DFT results

the CsCl-type IrAl(110) / C (7.9 atoms/nm²) / CsCl-type IrAl(110) stack (from bottom to top, no twist between close-packed directions) was studied in DFT-r2SCAN (remark: this method missed its lab check; an idealized interface; the parted faces rebuild; a lower structure may exist), where its separation energy per unit area at the weakest plane equals 2.98 J/m^2.
Within DFT-PBEsol, the fcc Rh(111)/O (7.1 atoms/nm²)/fcc Rh(111) interface (lower layer first, close-packed directions parallel, aligned electrodes) (remark: the same calculation in r2SCAN missed its lab check; an idealized interface; a lower structure may exist) is found to have a separation energy per unit area at the weakest plane of 2.63 J/m^2.
the fcc Al(111)/O (14.5 atoms/nm²)/fcc Al(111) interface (listed from the bottom up, close-packed rows parallel, the two leads twinned) was studied in DFT-PBEsol (remark: the same calculation in r2SCAN missed its lab check; an idealized interface; the parted faces rebuild), where its separation energy per unit area at the weakest plane equals 0.60 J/m^2.
Within DFT-PBEsol, the Σ13 (320)[001] symmetric tilt grain boundary in rutile SnO2 (remark: not checked against measurements; may depend on the cell's size) is found to have a work of separation per unit area of 1.12 J/m^2.
the β-Ga₂O₃ twin boundary with twin plane (1̄12) was studied in DFT-PBEsol (remark: not checked against measurements), where its work of separation per unit area equals 1.42 J/m^2.
Within DFT-PBEsol, the Σ31 (651)[-111] symmetric tilt grain boundary in rock-salt TiN (remark: not checked against measurements) is found to have a work of separation per unit area of 2.66 J/m^2.
the Σ61 (954)[-111] symmetric tilt grain boundary in fcc Ir was studied in RPBE (remark: not checked against measurements), where its work of separation per unit area equals 3.67 J/m^2.
the bcc W(110)/S (7 atoms/nm²)/bcc W(110) interface (from bottom to top, no twist between close-packed directions) was studied in RPBE (remark: the same calculation in r2SCAN missed its lab check; an idealized interface; the parted faces rebuild), where its separation energy per unit area at the weakest plane equals 2.65 J/m^2.
the bcc Mo(110) / 7.2 O atoms per nm² / hcp Ru(0001) junction (sequence from the lowest layer up, 14:15 near-coincidence of surface cells, strains within 1.4%, 11° rotation between one crystal's close-packed rows and the next's) was studied in DFT-r2SCAN (remark: this method missed its lab check; an idealized interface), where its separation energy per unit area at the weakest plane equals 2.77 J/m^2.
Within RPBE, the Σ29 (520)[001] symmetric tilt grain boundary in fluorite CoSi2 (remark: not checked against measurements; may include another fault beside the boundary; a lower structure may exist) is found to have a work of separation per unit area of 2.51 J/m^2.
Within DFT-r2SCAN, the MnP-type NiSi(010) / F (3.5 atoms/nm²) / MnP-type NiSi(010) stack (from bottom to top, no twist between close-packed directions) (remark: this method missed its lab check; an idealized interface; the parted faces rebuild) is found to have a separation energy per unit area at the weakest plane of 2.24 J/m^2.
Within DFT-r2SCAN, the (201) twin boundary in the monoclinic phase of HfO₂ (remark: not checked against measurements; the cut leaves faces that lie above the crystal's plain ones) is found to have a work of separation per unit area of 2.71 J/m^2.
Within DFT-PBEsol, the (411) twin boundary in θ-CuAl2 (remark: not checked against measurements) is found to have a work of separation per unit area of 2.46 J/m^2.
Within DFT-PBEsol, the Σ3 asymmetric tilt GB in fcc Cu, (445̄) plane of one grain facing (2̄2̄7) of the other, tilt axis [11̄0] (remark: not checked against measurements) is found to have a work of separation per unit area of 3.00 J/m^2.
the Σ59 (7-13)[11-2] symmetric tilt grain boundary in diamond-cubic C was studied in DFT-r2SCAN (remark: not checked against measurements; the cut leaves faces that lie above the crystal's plain ones), where its work of separation per unit area equals 6.98 J/m^2.
Within DFT-r2SCAN, the CsCl-type NiAl(110) / F (12.1 atoms/nm²) / CsCl-type NiAl(110) stack (from bottom to top, no twist between close-packed directions) (remark: this method missed its lab check; an idealized interface; the parted faces rebuild; it has moments that may be an artifact; a lower structure may exist) is found to have a separation energy per unit area at the weakest plane of 1.17 J/m^2.
Within DFT-HSE06, the Σ5 (740)/(810)[001] asymmetric tilt grain boundary in diamond-cubic Si (remark: not checked against measurements) is found to have a work of separation per unit area of 2.86 J/m^2.
the fluorite NiSi₂(111)/NiSi₂(111) interface (Si termination on both sides) with 8 × 10¹⁴ Cl atoms/cm² (lower layer first, close-packed directions parallel, aligned electrodes) was studied in DFT-PBEsol (remark: the same calculation in r2SCAN missed its lab check; an idealized interface; a small or negative work is unsure), where its separation energy per unit area at the weakest plane equals 0.04 J/m^2.
a (314̄3) twin boundary in TaN with the WC structure was studied in DFT-PBEsol (remark: not checked against measurements; a lower structure may exist), where its work of separation per unit area equals 3.64 J/m^2.
Within RPBE, the Σ65 (970)[001] symmetric tilt grain boundary in bcc Ta (remark: not checked against measurements; may depend on the cell's size) is found to have a work of separation per unit area of 3.74 J/m^2.
the interface between two L1_2-Al₃Sc(111) slabs with 3.5 interfacial N atoms per nm² (listed from the bottom up, close-packed rows parallel, the two leads twinned) was studied in DFT-r2SCAN (remark: this method missed its lab check; an idealized interface), where its separation energy per unit area at the weakest plane equals 2.43 J/m^2.
Within DFT-HSE06, the (210) twin boundary in the monoclinic phase of ZrO₂ (remark: not checked against measurements; the cut leaves faces that lie above the crystal's plain ones) is found to have a work of separation per unit area of 1.77 J/m^2.
the Σ3 (55-7)/(-1-13)[1-10] asymmetric tilt grain boundary in fcc Ag was studied in DFT-PBEsol (remark: not checked against measurements; the work of separation may be too high; may not be converged; may depend on the cell's size), where its work of separation per unit area equals 1.85 J/m^2.
(303̄1)[12̄10] symmetric tilt grain boundary in hcp Ru was studied in DFT-PBEsol (remark: not checked against measurements; a lower structure may exist; may depend on the cell's size), where its work of separation per unit area equals 5.18 J/m^2.
the symmetric [010] tilt grain boundary on the (201) plane in rutile TiO₂ was studied in DFT-PBEsol (remark: not checked against measurements; may depend on the cell's size), where its work of separation per unit area equals 1.06 J/m^2.
(303̄1)[12̄10] symmetric tilt grain boundary in hcp Re was studied in DFT-PBEsol (remark: not checked against measurements; may depend on the cell's size), where its work of separation per unit area equals 5.63 J/m^2.
the Σ19 (532)[1̄11] symmetric tilt grain boundary in CsCl-type RuAl was studied in DFT-r2SCAN (remark: not checked against measurements; may depend on the cell's size), where its work of separation per unit area equals 3.97 J/m^2.
(112̄2)[11̄00] symmetric tilt grain boundary in hcp Ti was studied in DFT-r2SCAN (remark: not checked against measurements; r2SCAN puts another bulk phase lower; the work of separation may be too high; may depend on the cell's size; the boundary is a wide layer), where its work of separation per unit area equals 4.15 J/m^2.
Within RPBE, the C11b-phase MoSi₂ bicrystal boundary of symmetric tilt type, with grain boundary plane (1 0 11) and rotation axis [010] (remark: not checked against measurements) is found to have a work of separation per unit area of 2.73 J/m^2.
the B20 CoSi(001) homojunction at an interfacial O coverage of 2.6 atoms nm⁻² (from bottom to top, no twist between close-packed directions) was studied in DFT-r2SCAN (remark: this method missed its lab check; an idealized interface; the parted faces rebuild), where its separation energy per unit area at the weakest plane equals 2.86 J/m^2.
the Σ3 (110) twist grain boundary in rock-salt ZrN was studied in DFT-r2SCAN (remark: not checked against measurements), where its work of separation per unit area equals 2.92 J/m^2.
Within DFT-HSE06, the Σ7 (321)[-111] symmetric tilt grain boundary in rock-salt MgO (remark: not checked against measurements) is found to have a work of separation per unit area of 1.94 J/m^2.